Within DFT-r2SCAN, the Σ13 (320)[001] symmetric tilt grain boundary in fluorite NiSi2 is found to have a radius of the largest interstitial hole, to the nearest nucleus of 2.45 Å.
Within DFT-r2SCAN, the asymmetric 27.8° grain boundary (2 -8 7)/(-10 4 1) (Σ13) in fcc Ir is found to have a radius of the largest interstitial hole, to the nearest nucleus of 2.19 Å.
Within DFT-r2SCAN, the Σ43 (761)[-111] symmetric tilt grain boundary in fcc Al is found to have a radius of the largest interstitial hole, to the nearest nucleus of 2.15 Å.
Within DFT-r2SCAN, the Σ41 (540)[001] symmetric tilt grain boundary in fcc Au (remark: may depend on the cell's size) is found to have a radius of the largest interstitial hole, to the nearest nucleus of 2.29 Å.
Within DFT-r2SCAN, the Σ35 (513)[11-2] symmetric tilt grain boundary in CsCl-type RuAl is found to have a radius of the largest interstitial hole, to the nearest nucleus of 2.22 Å.
the (11-23) twin boundary in corundum Al2O3 was studied in DFT-r2SCAN, where its radius of the largest interstitial hole, to the nearest nucleus equals 1.99 Å.
the asymmetric 38.8° grain boundary (-8 -11 10)/(16 -5 -2) (Σ95) in bcc Mo was studied in DFT-r2SCAN, where its radius of the largest interstitial hole, to the nearest nucleus equals 2.19 Å.
the Σ57(558)[1-10] STGB in bcc W was studied in DFT-r2SCAN, where its radius of the largest interstitial hole, to the nearest nucleus equals 2.13 Å.
Within DFT-r2SCAN, the Σ73 (11 -3 4)[11-2] symmetric tilt grain boundary in bcc Ta (remark: a lower structure may exist; may depend on the cell's size) is found to have a radius of the largest interstitial hole, to the nearest nucleus of 2.27 Å.
Within DFT-r2SCAN, the asymmetric 19° intergranular boundary (5 2 -7 -16)/(1 5 -6 -17) in Ru (hcp) is found to have a radius of the largest interstitial hole, to the nearest nucleus of 2.09 Å.
Within DFT-r2SCAN, the Σ11 (441)/(-2-25)[1-10] asymmetric tilt grain boundary in CsCl-type RhAl is found to have a radius of the largest interstitial hole, to the nearest nucleus of 2.07 Å.
Within DFT-r2SCAN, the Σ43 (335)[1-10] symmetric tilt grain boundary in diamond-cubic Ge (remark: may depend on the cell's size) is found to have a radius of the largest interstitial hole, to the nearest nucleus of 2.98 Å.